* NiSi in Pnma, dissolved Co, rich limits set by the pure elements or spontaneous vacancies, ignoring other compounds: optB86b-vdW on r²SCAN geometries (remark: not checked against measurements) equilibrium interstitial diffusion activation energy Q in the Ni-rich limit, measured from its lowest-energy site 3.03 eV, equilibrium interstitial diffusion activation energy Q in the Si-rich limit, measured from its lowest-energy site 4.01 eV